First-principles data

RPBE//r2SCAN+rVV10 gives the reaction O-H* + SiH3Cl → O-SiH3* + HCl (first ligand exchange) on hydroxylated monoclinic HfO2(-111), with 2.3 terminal OH and 2.3 bridging OH per nm² (1.31 nm² cell) (remark: not checked against measurements; other bonds change too) a reaction energy (from the separated reactants to the separated products) of 0.25 eV, a reaction energy (from the separated reactants to the adsorbed products, before desorption) of 0.21 eV and a desorption energy of the gaseous product of 0.03 eV.
r2SCAN gives the argon interstitial in Al3InAs4 in P-43m, no. 215 (an ordered alloy) a distance from the Ar atom to its nearest neighbour, Al (charge +2) of 2.59 Å and a distance from the Ar atom to its nearest neighbour, Al (charge 0) of 2.63 Å.